DFT results

Crystal & Space group & System & Theory & Remark & Result \\
\hline
RhIr4Mo5 & P4/mmm, No. 123 & - & PET-OMAD-S (machine-learned potential) & - & shear modulus (Hill average) 162.3 GPa; Young's modulus (Hill average) 410.7 GPa; elastic constant C11 576.2 GPa; elastic constant C12 90.33 GPa; elastic constant C13 202.5 GPa; elastic constant C33 480.8 GPa \\
GaIn5Sb6 & P2, No. 3 & neutral point defect v_In (site 1 of 3), 24-atom cell, from the pure elements & optPBE-vdW & - & formation energy 2.10 eV \\
cinnabar-type mercuric selenide & - & point defect Mo_Hg, 1 in 12 & r²SCAN+rVV10 & - & lattice constant a 4.178 Å; lattice constant c 9.920 Å; mean distance from the doped site to its 2 nearest neighbours 2.592 Å; change in volume per atom -2.866 % \\
InAl3As4 & I212121 & neutral As-on-In antisite, 32-atom cell, from the pure elements & PBEsol & - & formation energy 1.64 eV \\
HoTl3 & Pm-3m & (111) surface, 5.4 Å film & r²SCAN & - & largest spin moment on one atom 3.382 μB \\
Ta4CoAl & P4/mcc & - & PBEsol & - & density of states within about 0.4 eV of the Fermi level 0.855 states/eV per atom; shear modulus (Hill average) 98.90 GPa; Young's modulus (Hill average) 255.2 GPa; elastic constant C11 315.6 GPa; elastic constant C12 165.5 GPa; elastic constant C13 119.1 GPa \\
rock-salt HfN & Fm-3m & Al substituting for Hf, 1 in 16 & MVS & - & density of states within about 0.4 eV of the Fermi level 0.265 states/eV per atom \\
IrFe2(001) surface & C2/m, No. 12 & 17.5 Å film & HSE06 & doubtful: it includes the strain energy of another functional's geometry & surface energy 2.46 J/m² \\
Pd5Rh & Cmmm, No. 65 & - & HSE06 & doubtful: it includes the strain energy of another functional's geometry & formation energy 0.05 eV per atom \\
AuSrP & P-6m2, No. 187 & - & MACE-MPA-0 (machine-learned potential) & without LO-TO splitting & highest zone-center phonon frequency 212 cm⁻¹ \\
LaLi2NaP2(11-20) surface & P-3m1, No. 164 & 8.6 Å film & HSE06 & - & mean distance to the nearest neighbour 2.599 Å; distance between the film's outermost nuclei 6.800 Å; shortest distance between two atoms 2.447 Å \\
cubic AlLiK2H6 & - & neutral point defect v_H, 40-atom cell, from the pure elements & PBEsol & - & formation energy 1.42 eV \\
Ta2HfGe2 & P4/mbm, No. 127 & point defect Ga_Ge, 1 in 12 & PBEsol & - & substitution energy 0.01 eV \\
La3YO6 & R-3 & Ca substituting for La, 1 in 12 & HISS & - & computed widest gap near the Fermi level 3.649 eV; computed gap between filled and empty levels 2.354 eV; net spin moment of the cell 1 μB; largest spin moment on one atom 0.856 μB \\
Ca3Cu2Ga9 & C2/m & neutral Ga vacancy (8-fold site), 28-atom cell, from the pure elements & PET-OMAD-S (machine-learned potential) & - & formation energy 1.10 eV \\
Cu2Ag3 & R-3m, No. 166 & - & PET-OMat-S (machine-learned potential) & without LO-TO splitting & highest zone-center phonon frequency 223 cm⁻¹ \\